formula; space group; theory; remark; result
tetragonal VMo2; I4/mmm; HSE; -; calculated bandgap 0.00 eV
rhombohedral CsBiSeTe; R3m; HSE; -; heat of formation -0.75 eV/atom
orthorhombic Mg2Be3S4Se; Imm2; GGA-PBEsol; -; "lowest zone-center optical phonon frequency (negative if imaginary) 57.99 cm⁻¹; orientationally averaged electronic relative permittivity εr,∞ 5.085; isotropically averaged refractive index n(λ → ∞) 2.255"
cubic V6CuAu; Pm-3; r2SCAN+rVV10; doubtful; density of states within about 0.2 eV of the Fermi energy 1.242 states/eV per atom